Computed values

| crystal | space group | functional | result |
|---|---|---|---|
| Co2Sc2Sn | Cmmm, orthorhombic | r²SCAN + spin-orbit coupling | magnetic anisotropy constant 0.29 MJ/m³ |
| CuPt5Si | P4/mmm, tetragonal | r2SCAN | field gradient Vzz (Si) 0.14 ×10²¹ V/m² |